First-principles data

Within DFT-r2SCAN, RaMn2P2 in I4/mmm is found to have a Néel temperature of 410 K.
Within DFT-r2SCAN, a neutral Sn vacancy in Ni2Rh4Sn2B in I4/mmm (Sn-rich) (remark: ends as Ni on Sn's site, 4.8 Å from a vacancy of Ni) is found to have a formation enthalpy of 2.93 eV.
Within DFT-r2SCAN, K2AuH3 in C2/c is found to have a principal EFG component Vzz at the Au site of 78.3 ×10²¹ V/m² and an EFG asymmetry parameter η at the Au site of 0.56.
Nb on Hf's site in Hf7TiO16 in P1 (site 1a at 0.48 0.48 0.5, in the growth that favours it most) was studied in r²SCAN with HSE06 band edges (remark: further charges may be stable), where its formation energy with the Fermi level at midgap equals -1.02 eV.